Q: What does mBEEF give for a neutral vacancy on the Zr sublattice (v(Zr)) in Rh6VZr (space group P4/mmm) (32 atoms per supercell)?
A: The density of states within about 0.4 eV of the Fermi level is 0.832 states/eV per atom.

Task: estimate the r²SCAN+SOC result for the AuLaGe(11-20) surface (space group P-6m2) (8.8 Å slab).
Answer: work function 3.58 eV